[r2SCAN] monoclinic Ag2Si4Sr3 (C2/m): real part of the dielectric function at 633 nm = 5.1, imaginary part of the dielectric constant at a wavelength of 633 nm = 13
[r2SCAN+rVV10] BiInS2 (P2): real part of the dielectric function at 633 nm = 5.7, imaginary part of the dielectric constant at a wavelength of 633 nm = 5.0
[r2SCAN] triclinic NRhZr6 (P-1): real part of the dielectric function at 633 nm = 0.75, imaginary part of the dielectric constant at a wavelength of 633 nm = 24
[r2SCAN] MgTaPt6 (P4/mmm): real part of the dielectric function at 633 nm = 8.8, imaginary part of the dielectric constant at a wavelength of 633 nm = 29
[r2SCAN] monoclinic Al2Ba3Cu4 (C2/m): real part of the dielectric function at 633 nm = -5.6, imaginary part of the dielectric constant at a wavelength of 633 nm = 12
[r2SCAN] hexagonal GaInMg (P-62m): real part of the dielectric function at 633 nm = -37, imaginary part of the dielectric constant at a wavelength of 633 nm = 34
[r2SCAN] orthorhombic AsNiRh (Pnma): real part of the dielectric function at 633 nm = 3.4, imaginary part of the dielectric constant at a wavelength of 633 nm = 21
[r2SCAN] SrCaNi4Si2 (P-6m2): real part of the dielectric function at 633 nm = -1.6, imaginary part of the dielectric constant at a wavelength of 633 nm = 9.9
[r2SCAN] tetragonal Ge2Ir2Pr (P4/nmm): real part of the dielectric function at 633 nm = 0.74, imaginary part of the dielectric constant at a wavelength of 633 nm = 18
[r2SCAN] MnZn2 (P6/mmm): real part of the dielectric function at 633 nm = -1.4, imaginary part of the dielectric constant at a wavelength of 633 nm = 22
[r2SCAN+rVV10] Sc2HfSb3 (I4/mmm): real part of the dielectric function at 633 nm = 9.0, imaginary part of the dielectric constant at a wavelength of 633 nm = 13
[r2SCAN] CaScMg2Pd4 (R-3m): real part of the dielectric function at 633 nm = -5.4, imaginary part of the dielectric constant at a wavelength of 633 nm = 7.5
[r2SCAN] tetragonal AuIn4Sr5 (P4/mmm): real part of the dielectric function at 633 nm = -7.9, imaginary part of the dielectric constant at a wavelength of 633 nm = 9.3
[r2SCAN] MgPtGa4 (Cmcm): real part of the dielectric function at 633 nm = -6.2, imaginary part of the dielectric constant at a wavelength of 633 nm = 30
[r2SCAN] CaPd15Bi4 (P4/mmm): real part of the dielectric function at 633 nm = -6.9, imaginary part of the dielectric constant at a wavelength of 633 nm = 37
[r2SCAN+rVV10] tetragonal BiLa2Pd2 (P4/mbm): real part of the dielectric function at 633 nm = 1.7, imaginary part of the dielectric constant at a wavelength of 633 nm = 16
[r2SCAN] tetragonal CuTiZr (P4/mmm): real part of the dielectric function at 633 nm = -4.7, imaginary part of the dielectric constant at a wavelength of 633 nm = 27
[r2SCAN] rhombohedral Au4GeMg2Zn (R-3m): real part of the dielectric function at 633 nm = -20, imaginary part of the dielectric constant at a wavelength of 633 nm = 32
[r2SCAN] LaRh3Bi (Imma): real part of the dielectric function at 633 nm = -4.7, imaginary part of the dielectric constant at a wavelength of 633 nm = 22
[r2SCAN] tetragonal CuIn3Sc4 (P4/mmm): real part of the dielectric function at 633 nm = 2.7, imaginary part of the dielectric constant at a wavelength of 633 nm = 17
[r2SCAN] MnFe2 (I41/amd): real part of the dielectric function at 633 nm = -6.9, imaginary part of the dielectric constant at a wavelength of 633 nm = 25
[r2SCAN] tetragonal Al3Au4La2Si (P-4m2): real part of the dielectric function at 633 nm = 0.28, imaginary part of the dielectric constant at a wavelength of 633 nm = 17
[r2SCAN] orthorhombic Pd2RhTi2 (Cmcm): real part of the dielectric function at 633 nm = 16, imaginary part of the dielectric constant at a wavelength of 633 nm = 17
[r2SCAN] trigonal AlPd4ZnZr2 (P-3m1): real part of the dielectric function at 633 nm = 4.5, imaginary part of the dielectric constant at a wavelength of 633 nm = 8.8